Computed values

compound, space group, system, theory, remark, result
monoclinic hafnium dioxide, -, "yttrium-sulfur pair (Y_Hf–S_O), charge +1, on the O site with 3 Hf at 2.04 to 2.14 Å, atom: O with 1 S at 1.71 Å, 2 Hf at 2.12 to 2.52 Å and 1 Y at 2.23 Å, 1.7 Å from the defect", r2SCAN ΔSCF, such values missed their lab check, "O 1s binding energy shift with respect to the corresponding site in the pristine bulk 2.07 eV; O 1s core-level binding energy shift relative to the average over O sites in the perfect crystal 1.83 eV; O 1s BE shift due to initial-state effects, relative to the same lattice site in the pristine bulk 2.21 eV; screening contribution to the O 1s binding-energy shift with respect to the corresponding site in the pristine crystal -0.14 eV"
a-In-Zn-O (cation ratio In:Zn = 1:2), -, "Zn atom (bonded to 4 O; 2.94 Å from the defect) at an O vacancy holding two H (charge +2; as one H on metal and a hydroxyl; the missing O was bonded to 2 In and 2 Zn; nearest metals Zn at 1.9 Å, In at 2.4 Å, Zn at 2.7 Å, In at 2.7 Å and Zn at 3.1 Å)", HSE06 on r2SCAN geometries, "such values missed their lab check; a learned potential made the glass; the sign means little, as η is near 1", zinc-67 quadrupolar coupling C_Q -17.1 MHz
cubic TaC (tantalum monocarbide), Fm-3m, "vacancy-mediated migration of palladium, substitutional on the C site, paired with V_C", DFT-r2SCAN, -, Bader charge on Pd at the saddle point -0.98 e; μ(Pd) at the transition state 0 μ_B; V_rel (saddle point) 17.1 Å^3; shortest Pd–C separation in the transition-state geometry 2.08 Å; shortest Pd–Ta separation in the transition-state geometry 2.45 Å
wurtzite aluminium nitride, -, "nitrogen-gallium pair (N_i–Ga_Al), charge +2, spin 1/2, about C1 symmetry, nucleus: N with 1 N at 1.18 Å and 2 Al at 1.95 to 2.00 Å, part of the defect, 1.18 Å from the atom with the most spin", PBEsol on HSE06 geometries, -, ¹⁴N isotropic hyperfine coupling constant -1.29 MHz; ¹⁴N dipolar HFCC A_dip (A∥ = A_iso + 2A_dip) 15.1 MHz; ¹⁴N nuclear quadrupole coupling constant 3.80 MHz; local spin population from Voronoi analysis 0.258 electrons
CF2 on fluorinated m-ZrO2(001) (7.5 bridging F/nm²), -, "undissociated, 0.93 molecules/nm²", RPBE-D3//r2SCAN+rVV10, not checked against measurements, adsorbate binding energy E_b (more negative = stronger binding) -0.75 eV
MoO2Br* → MoOBr* + O* on the Mo/Si-terminated (110) surface of tetragonal MoSi2, -, -, harmonic transition-state theory on optB88-vdW//rev-vdW-DF2, "the same calculation in rev-vdW-DF2 missed its lab check on barriers; only an estimate, as no saddle converged", lg(k_fwd/s⁻¹) at 200 °C 8.8; lg(k_fwd/s⁻¹) at 300 °C 9.4; lg(k_fwd/s⁻¹) at 400 °C 9.9; log10 of the backward rate constant in site⁻¹ s⁻¹ at 300 °C and unit coverages 7.6
monoclinic ordered Sc0.125Al0.875N, Cm, "phosphorus interstitial (P_i), alloy with ordered site occupancies", r2SCAN with HSE06 band edges, a lower state may be missing; the guest may have taken a host atom's site; a charge may not be stable; a further charge may be stable, lowest stable charge state -3 e
amorphous In-Ga-Zn oxide (In:Ga:Zn = 1:1:4), -, "Zn atom (bonded to 4 O at 1.99 to 2.06 Å), defect-free, quenched sample 6", r2SCAN with semicore states, such values missed their lab check; a learned potential made the glass, zinc-67 quadrupolar coupling C_Q -16.3 MHz
"S-covered Nb(110) at a coverage of 9.8 S atoms/nm², starting from the clean surface", -, 0.92 nm² slab cell, r2SCAN+rVV10, "a rebuilt layer, which a real surface needn't reach; from a provisional projection", "initial-state average ICOHP of the back bonds to Nb left unbroken, for surface Nb that gains 3 added S neighbors -2.13 eV; mean ICOHP of remaining niobium–niobium back bonds after the modification at surface Nb attached to 3 added S -1.73 eV"
zinc-blende cadmium(II) telluride, -, "sodium-silver pair (Na_Cd–Ag_Cd), charge 0, Cs symmetry, local vibrational mode: the 3rd highest of 4 found about its light atoms", DFT-r2SCAN, may lie within the host's longitudinal optical band, "squared amplitude of the normalised mass-weighted eigenvector on a nearby Te atom (highest value among 3 such atoms) 0.05; squared amplitude of the normalised mass-weighted eigenvector on a Te atom 3.12 Å from the defect Na, smaller of 2 such values 0.04; fractional contribution of a nearby tellurium atom to the kinetic energy of the mode (2nd highest of 3 such contributions) 0.04; kinetic energy distribution (KED) fraction for one tellurium atom 3.11 Å from the defect's sodium 0.04; fraction of the mode's kinetic energy on a nearby Te atom (3rd largest contribution among 3 such atoms) 0.03"
surface reaction CH3OH_ads → CH3_ads + OH_ads on Mo(110) with an O precoverage of 8.0 × 10¹⁴ atoms/cm², -, slab cell with a surface area of 1.12 nm², optB88-vdW//rev-vdW-DF2, not checked against measurements, "reaction energy E_rxn, non-interacting separate adsorbates -1.18 eV"
bixbyite indium sesquioxide, -, "zirconium-zinc pair (Zr_In–Zn_In), charge +1, spin 1/2, on the In site with 6 O at a mean 2.19 Å and the In site with 6 O at a mean 2.19 Å, about C1 symmetry, nucleus: In with 6 O at 2.15 to 2.19 Å, 2.17 Å from the atom with the most spin", PBEsol on HSE06 geometries, the isotropic part lacks core polarization, isotropic part of the ¹¹⁵In hyperfine interaction -105 MHz; axial hyperfine parameter b for indium-115 (with A∥ = a + 2b) -2.33 MHz